Calculated properties

According to HSE06, Hg3GaF6 (mercury gallium fluoride) (space group R-3m) has a calculated band gap of 2.6 eV.
At the r²SCAN level, Ti2V5W5Cd6 intermetallic (space group Pmma) shows a calculated band gap of 0.0 eV.
According to r²SCAN, RbSc4Zr3N8 (rubidium scandium zirconium nitride) (space group P63/mmc) has a calculated band gap of 0.0 eV.
At the r2SCAN+rVV10 level, Cs6Ag3MnTa2Te12 (space group Fddd) shows a calculated band gap of 0.4 eV.